First-principles data

Hf2Se3S3 (space group Pm) by G0W0 from r2SCAN (with r2SCAN's spin-orbit coupling added) → calculated direct bandgap E_g,dir (G0W0 with SOC) 1.60 eV, calculated E_g,dir − E_g (G0W0+SOC) 0.04 eV
AlGa₃N₄ (space group Pmn2₁) by G0W0 from r2SCAN (with r2SCAN's spin-orbit coupling added) → calculated direct bandgap E_g,dir (G0W0 with SOC) 4.19 eV, calculated E_g,dir − E_g (G0W0+SOC) 0.00 eV
SnSb₂Te₄ (space group R-3m) by G0W0 from r2SCAN (with r2SCAN's spin-orbit coupling added) → calculated direct bandgap E_g,dir (G0W0 with SOC) 0.17 eV, calculated E_g,dir − E_g (G0W0+SOC) 0.00 eV
Sb₂N₅F₁₁ (space group C2/c) by G0W0 from r2SCAN (with r2SCAN's spin-orbit coupling added) → calculated direct bandgap E_g,dir (G0W0 with SOC) 8.66 eV, calculated E_g,dir − E_g (G0W0+SOC) 0.03 eV
clausthalite (lead selenide) by G0W0 from r2SCAN (with r2SCAN's spin-orbit coupling added) → calculated direct bandgap E_g,dir (G0W0 with SOC) 0.32 eV, calculated E_g,dir − E_g (G0W0+SOC) 0.00 eV
Bi₂Ca₄O₉ (space group P-3c1) by G0W0 from r2SCAN (with r2SCAN's spin-orbit coupling added) → calculated direct bandgap E_g,dir (G0W0 with SOC) 3.69 eV, calculated E_g,dir − E_g (G0W0+SOC) 0.07 eV
bismuth orthosilicate (space group I-43d) by G0W0 from r2SCAN (with r2SCAN's spin-orbit coupling added) → calculated direct bandgap E_g,dir (G0W0 with SOC) 5.60 eV, calculated E_g,dir − E_g (G0W0+SOC) 0.07 eV
CdHgMg₂S₄ (space group I-42m) by G0W0 from r2SCAN (with r2SCAN's spin-orbit coupling added) → calculated direct bandgap E_g,dir (G0W0 with SOC) 3.06 eV, calculated E_g,dir − E_g (G0W0+SOC) 0.00 eV
monoclinic indium germanate by G0W0 from r2SCAN (with r2SCAN's spin-orbit coupling added) → calculated direct bandgap E_g,dir (G0W0 with SOC) 4.49 eV, calculated E_g,dir − E_g (G0W0+SOC) 0.00 eV
AlZn₂AgTe₄ (space group I-4) by G0W0 from r2SCAN (with r2SCAN's spin-orbit coupling added) → calculated direct bandgap E_g,dir (G0W0 with SOC) 1.92 eV, calculated E_g,dir − E_g (G0W0+SOC) 0.00 eV
PtSiSb (space group Pbca) by G0W0 from r2SCAN (with r2SCAN's spin-orbit coupling added) → calculated direct bandgap E_g,dir (G0W0 with SOC) 0.53 eV, calculated E_g,dir − E_g (G0W0+SOC) 0.17 eV
cesium tetraperoxotungstate (space group P2₁/c) by G0W0 from r2SCAN (with r2SCAN's spin-orbit coupling added) → calculated direct bandgap E_g,dir (G0W0 with SOC) 5.52 eV, calculated E_g,dir − E_g (G0W0+SOC) 0.05 eV